1. ZnO (R3m): r2SCAN Fröhlich α (electrons) 0.714, electron polaron binding energy 50 meV, e⁻ polaron eff. mass 0.22 m_e, Fröhlich electron-phonon coupling parameter for holes 2.09, hole polaron binding energy 150 meV, hole polaron effective mass 2.7 m_e
2. monoclinic O8Sn3Sr2 (C2/m): r2SCAN Fröhlich α (electrons) 1.65, electron polaron binding energy 105 meV, e⁻ polaron eff. mass 0.50 m_e, Fröhlich electron-phonon coupling parameter for holes 7.23, average LO phonon energy 62 meV